Computed values

Compound  Symmetry  Theory  Result
BaIr4Sn6  I-42m, no. 121  r2SCAN meta-GGA  optical absorption per unit volume of a small spherical particle in water between 400 and 700 nm 8.2 μm²/μm³; optical absorption per unit volume of a small spherical particle in water between 700 and 1350 nm 3.4 μm²/μm³
Ca2Zn3AlGe4  P-4m2  r2SCAN meta-GGA  EFG tensor eigenvalue V_zz for Ca 0.49 ×10²¹ V/m²; calcium electric field gradient (EFG) asymmetry parameter 0.06; magnitude of the Ca quadrupole coupling constant 0.488 MHz; highest Ca NQR frequency 0.104 MHz; EFG tensor eigenvalue V_zz for Al -1.28 ×10²¹ V/m²; aluminum electric field gradient (EFG) asymmetry parameter 0.00